Simulation summary

r2SCAN predicts that Sr2SmSbO6 (space group P21/c) has an elastic tensor component C44 of 71.7 GPa, an elastic tensor component C55 of 62.2 GPa, an elastic tensor component C66 of 87.6 GPa, an elastic tensor component C15 of -0.9 GPa, an elastic tensor component C25 of 8.3 GPa and an elastic tensor component C35 of -9.8 GPa.
r2SCAN predicts that SrYRh6B4 (space group Pmmm) has an electronic DOS at the Fermi energy of 0.33 per eV per atom.
r2SCAN predicts that intermetallic MnCuAu2 (space group No. 225) has a bare intraband plasma frequency ħω_p of 6.06 eV, a −ε1/ε2 at 633 nm of 0.41, a solar absorptance αs (opaque) of 29 %, a luminous transmittance T_lum for a 10 nm thin film of 27 % and an avg. Im ε_inter for λ from 800 to 2500 nm of 48.
r²SCAN+rVV10 predicts that the barium magnesium sulfide BaMgS2 (space group No. 14) has a shortest Mg–S distance of 2.47 Å and a shortest Ba–S distance of 3.13 Å.
r²SCAN+rVV10 gives Rb8H3Cl4F (space group R-3m) an ab-plane hole mass of 15 m_0.
r2SCAN gives ScZrCoRh (space group F-43m) a reflectivity (450 nm) of 42 %, a reflectivity (550 nm) of 47 %, a reflectivity (633 nm) of 53 % and a reflectivity (650 nm) of 52 %.
r²SCAN+rVV10 gives Ta2PtS6 (space group C2/m) an ε2^inter(0.5 eV) of 11, an ε2^inter(0.75 eV) of 6.6, an ε2^inter(1 eV) of 2.7, an ε2^inter(1.25 eV) of 2.1, an ε2^inter(1.5 eV) of 2.7 and an ε2^inter(2 eV) of 3.8.
r²SCAN+rVV10 gives Cl2 Hg1 I1 Rb1 (space group No. 59) an average Bader volume of Rb of 27.5 Å^3, an average Bader volume of Hg of 22.9 Å^3, an average Bader volume of I of 49.8 Å^3 and an average Bader volume of Cl of 29.4 Å^3.